r2SCAN+rVV10 predicts that a bilayer of H-MoSTe (S-Mo-Te from the bottom) with its upper layer shifted 1/6 of the cell's long diagonal from AbA AcA stacking (sites lettered from the bottom, anions in capitals, AbA BaB is at 1/3) (remark: not checked against measurements; rough, as the gap is nearly or fully closed) has an energy relative to AbA BaB stacking of 49.84 meV per unit cell, an interlayer spacing between the facing atomic planes of 3.646 Å and an electrostatic potential step (vacuum above minus below) of 2608.3 mV.

PBEsol ΔSCF on r2SCAN+rVV10 geometries gives a surface Si atom (bonded to 3 Si, and to Ni of the adsorbate; 0.1 Å below the adsorbate-free surface's top heavy atom) beside the adsorbed product of the step Si-H* + Ni(acac)2 → Si-Ni(acac)* + Hacac on hydrogen-passivated Si(100)-2×1 surface with a single H on every dimer atom (θ = 0.85 nm⁻²) (remark: its lab check passed, but had no case like this; the product may have lower forms) a core-level Si 2p3/2 binding energy (from the vacuum level of the adsorbate-free surface, calibrated to one measured line) of 103.95 eV and a core-level Si 2p3/2 binding-energy shift (relative to the substrate's own line) of -0.04 eV.

HSE06 on r2SCAN geometries gives an O atom (bonded to 2 In and 1 Ga at 1.80 to 2.09 Å) in amorphous phase of In-Ga-Zn-O with 3:1:1 cation stoichiometry (quenched structure 5, no defects) (remark: such values missed their lab check; a learned potential made the glass) a quadrupole coupling C_Q of ¹⁷O of 4.68 MHz.

harmonic transition-state theory on r2SCAN+rVV10//rev-vdW-DF2 predicts that the reaction Al(C2H5)2(EtCp)* → Al(C2H5)(EtCp)* + C2H5* on Al-terminated RuAl(100) (remark: the same calculation in rev-vdW-DF2 missed its lab check on barriers; an adsorbate's ring lies on the surface, and has nearly left its metal) has a log10 of the forward rate constant in s⁻¹ (200 °C) of 4.1, a log10 of the forward rate constant in s⁻¹ (300 °C) of 5.8 and a log10 of the forward rate constant in s⁻¹ (400 °C) of 7.0.

rev-vdW-DF2 predicts that the reaction MoO(OH)Cl₂* + H* → MoOCl₂* + H₂O* on Mo/Si-terminated tetragonal MoSi₂(110) (remark: this method missed its lab check; the saddle is only one stage's, and another may be higher; DFT didn't follow the whole path) has an activation barrier from the separately adsorbed reactants of 1.39 eV.

ωB97X-D3(BJ) predicts that the vapor-phase reaction of the amidinate Ir(Me-amd)(CO)₂ with SiH₂Cl₂ yielding IrH(Me-amd)(SiHCl₂)(CO)₂ (Me-amd: N,N'-dimethylacetamidinate) has a reaction entropy at 298 K and 1 bar of -181.2 J/(mol K) and a zero-point contribution to the reaction enthalpy of 4.7 kJ/mol.

GGA-PBEsol predicts that the band of the scissor of NH2 bonded to Hf (2 modes per cell) at the reacting site after the step N-Hf(NH2)(NMe2)2* + NH3 → N-Hf(NH2)2(NMe2)* + HNMe2 (earlier: Hf(NMe2)4 binds at N-H and loses NMe2 as HNMe2, then NH3 replaces the grafted group's NMe2 with NH2, releasing HNMe2) on β-Si₃N₄(0001) with surface densities of 6.0 nm⁻² for NH₂ and 6.0 nm⁻² for NH (in-plane cell area of 1.5 nm²) (remark: not checked against measurements; another conformer than in r2SCAN+rVV10; the product may have lower forms; rough, from few k-points) has an infrared intensity (per cell, summed over both in-plane directions) of 47 km/mol.

PBEsol (partly with r2SCAN force constants) + T-matrix and Boltzmann transport predicts that Bi at the Al position in alpha-aluminium oxide (charge state +2, free-carrier scattering neglected, defect concentration 1 × 10²⁰ cm⁻³, directionally averaged) (remark: the same calculation in r2SCAN missed its lab check on dopants that give free carriers; the defect's scattering is probably a little low; may not be converged in the phonon mesh) has a lattice thermal conductivity at 300 K (with only the defect's force-constant change) of 31.1 W/(m K).